PBEsol gives an atomically thin sheet of GeSSe (isotropic in-plane strain of +3%) (remark: doubtful: the gap is so narrow that the bands may be inverted) an electron band mass of 0.27 m_0. PBEsol gives CdPO3 (R3, #146) (uniaxially strained by +1.2% along [0001]) (remark: doubtful) an electron band mass of 1.58 m_0.